Computed values

Q: What does r2SCAN+rVV10 give for Fm-3m CaS(100) on P4mm BaTiO3(100)?
A: The interface separation energy is 1.78 J/m2, the shortest interatomic distance across the interface is 2.43 Å and the interface dipole barrier is -0.266 eV.

Q: What does r2SCAN+rVV10 give for a film of Pm-3m ZrIr3(110) on Im-3m Ta(110)?
A: The interface separation energy is 6.05 J/m2, the shortest interatomic distance across the interface is 2.51 Å and the V_CPD is -0.218 eV.

Q: What does r2SCAN give for Be5 P8 Zn7 (P-4m2, #115)?
A: The formation energy per atom is -0.26 eV/atom.

Q: What does r2SCAN+rVV10 with HSE06 band edges give for Fm-3m TiN(100) on Ia-3 Pr2O3(100) (remark: this method failed a lab check: a barrier's change between two metals on one substrate; 4f levels left out)?
A: The n-type Schottky barrier height is 1.32 eV and the p-type Schottky barrier height is 3.72 eV.

Q: What does HSE06 with r2SCAN's spin-orbit shift give for the PtS2/PtTe2 vdW heterojunction?
A: The calculated energy gap of PtTe2 is 0.646 eV and the calculated energy gap of PtS2 is 2.62 eV.

Task: estimate the r2SCAN+rVV10 result for Fm-3m SrF2(110) on I4mm Pb2ZrTiO6(100) [perovskite (110)].
Answer: shortest interatomic distance across the interface 2.17 Å

Task: estimate the HSE06 with r2SCAN's spin-orbit shift result for WTeSe on PdSe2.
Answer: calculated energy gap of PdSe2 2.25 eV and calculated energy gap of WTeSe 1.49 eV

Task: estimate the r2SCAN+rVV10 with HSE06 band edges result for a film of P-6m2 InSe(0001) on I41/amd LuVO4(100).
Answer: Ev(InSe) - Ev(LuVO4) 3.07 eV and Ec(InSe) - Ec(LuVO4) -0.249 eV